DFT results

Within rev-vdW-DF2, the neutral H interstitial in TaNbCN (Pmm2, #25) (32 atoms per supercell, pure elements as reference) (remark: doubtful: it includes the strain energy of another functional's geometry) is found to have an E_form of -0.03 eV.
ZrHfTi₂O₈ (P1̄, #2) was studied in revPBE (remark: doubtful: it includes the strain energy of another functional's geometry), where its formation enthalpy equals -3.04 eV per atom.
CrMnO₄ (Cmmm, #65) was studied in DFT-PBEsol, where its DOS near EF (about ±0.4 eV) equals 0.391 states/eV per atom, its degree of spin polarisation around EF equals -64.13 % and its largest atomic spin magnetic moment equals 2.120 μ_B.
A thin (110)-oriented layer of InSb (indium(III) antimonide) (thickness ~9 Å, As replacing the outermost Sb atoms) was studied in DFT-PBE, where its ionisation energy equals 4.69 eV.
rock-salt YSb (Fm-3m) was studied in DFT-PBEsol, where its DOS near EF (about ±0.4 eV) equals 0.164 states/eV per atom.
Within HSE06@PBE, a two-dimensional structure of Mo₃SSe₃Te₂ (Cm, #8) (2-layer-thick film) is found to have a calculated direct gap Eg,dir of 1.790 eV.
A Ge-on-N substitution in sinoite (disilicon dinitride oxide) (1 out of 16) was studied in SCAN, where its cell spin magnetic moment equals 1 μ_B and its largest atomic spin magnetic moment equals 0.359 μ_B.
Within DFT-PBE, a (112̄0)-oriented Al₂Ni surface (P3̄m1, #164) (thickness t = 8.3 Å) is found to have a calculated band gap of 0.00 eV.
Mn substituting for Mo (site 1 of 2) in MoN (P63/mmc) (1 in 16) was studied in DFT-r2SCAN (remark: doubtful: it includes the strain energy of another functional's geometry), where its substitution energy equals 0.18 eV.
a (110)-oriented Co₂FeAl surface (P4/mmm, #123) (thickness t = 8.1 Å) was studied in DFT-PBEsol, where its DOS near EF (about ±0.2 eV) equals 0.665 states/eV per atom, its degree of spin polarisation around EF equals -37.49 % and its largest atomic spin magnetic moment equals 2.934 μ_B.
Within DFT-PBEsol, a Sn-on-In substitution (next to 4 As) in In₂AlAs₂Sb (Imm2, #44) (1 out of 10) is found to have a calculated ε(lowest unoccupied) − ε(highest occupied) of 0.000 eV.
Within revPBE, a (100)-oriented TiMoCo₂Si₂ surface (Pmn2₁, #31) (thickness t = 7.2 Å) is found to have a DOS near EF (about ±0.2 eV) of 0.970 states/eV per atom.
Within DFT-r2SCAN, a (110)-oriented zinc-blende magnesium selenide surface (thickness t = 6.3 Å) is found to have a nearest-neighbor distance averaged over all atoms of 2.512 angstrom, a slab thickness between the outermost nuclei of 4.415 angstrom and a shortest interatomic distance d_min of 2.488 angstrom.
rutile titania (P4₂/mnm, #136) was studied in DFT (LDA) (remark: doubtful: it includes the strain energy of another functional's geometry), where its formation enthalpy equals -3.43 eV per atom. As measured, TiO2 (P42/mnm) has a formation enthalpy of -218 kcal/mol (rutile).
Within DFT-PBEsol, a (101̄0)-oriented L11 NiCu surface (thickness t = 5.0 Å) (remark: doubtful) is found to have a degree of spin polarisation around EF of -28.43 %.
a (110)-oriented ordered Sc₀.₅Al₀.₅N surface (P4/mmm, #123) (thickness t = 8.6 Å) was studied in DFT-r2SCAN, where its calculated band gap equals 1.84 eV.
Within DFT (LDA), a Pb-on-Al substitution (site 2 of 3) in ordered Ga₀.₅Al₁.₅O₃ (R3, #146) (1 out of 12) is found to have a cell spin magnetic moment of 0.927 μ_B and a largest atomic spin magnetic moment of 0.249 μ_B.
Within SevenNet-0 (machine-learned potential), a F-on-O substitution (site 4 of 10) in LaYGeO₅ (Pc, #7) (1 out of 20) is found to have a substitution energy of 0.17 eV.
A neutral C interstitial in rock-salt HfN (Fm-3m) (32-atom cell) was studied in DFT-PBE, where its DOS near EF (about ±0.4 eV) equals 0.275 states/eV per atom.
Within DFT-PBEsol, a thin (001)-oriented layer of ordered Zr₀.₅Ti₀.₅O₂ (~8 Å thick ({001} of the parent tetragonal lattice), outermost O replaced by S) is found to have an ionisation energy of 6.84 eV.
Within rev-vdW-DF2, a two-dimensional structure of In₃Ga₃S₂Se₄ (Cm, #8) (1L) is found to have a calculated band gap of 1.55 eV.
Within DFT-PBE, a (101̄0)-oriented MnNbP₂ surface (P3̄m1, #164) (thickness t = 11.5 Å) is found to have a nearest-neighbor distance averaged over all atoms of 2.389 angstrom, a slab thickness between the outermost nuclei of 10.80 angstrom and a shortest interatomic distance d_min of 2.341 angstrom.
The (112̄0) surface of ZnGeN₂ (zinc germanium dinitride) (R3m, #160) (thickness t = 8.0 Å) was studied in DFT (LDA), where its electron affinity equals 5.43 eV.
Within r2SCAN+rVV10, a thin (001)-oriented layer of AuNiSn (thickness ~12 Å, Sb replacing the outermost Sn atoms) (remark: doubtful) is found to have a DOS near EF (about ±0.2 eV) of 0.713 states/eV per atom.